Calculations on the gas-phase abstraction GeCl2 + GeH3 → GeCl + GeH3Cl with ωB97X-D3(BJ) yield a Ge-Cl distance (new bond in the second product) of 2.15 Å, a Ge-Cl Mayer bond order (new bond in the second product) of 1.01 and a Hirshfeld charge on the Ge in the second product of 0.33 e.

Calculations on the transition state of the gas-phase ligand metathesis of GeH$_3$Cl with SiH$_4$ yielding GeH$_4$ and SiH$_3$Cl (singlet path) with ωB97X-D3(BJ) yield a Ge-Cl distance (breaking bond) of 2.57 Å, a Ge-Cl Mayer bond order (breaking bond) of 0.44, a Si-H distance (breaking bond) of 1.59 Å, a Si-H Mayer bond order (breaking bond) of 0.53, a Ge-H distance (forming bond) of 1.73 Å and a Ge-H Mayer bond order (forming bond) of 0.40.